{"compound": "KMg4Sb3", "space_group": "P4/mmm", "system": "neutral Sb-on-Mg antisite, 32-atom cell", "method": "r2SCAN+D3(BJ)", "theoretical gap between filled and empty levels [eV]": 0.000}